Computed values

In1 La1 N8 Sc6 (space group C2/m)
functional: DFT-r2SCAN
atomic volume: 13 A^3/atom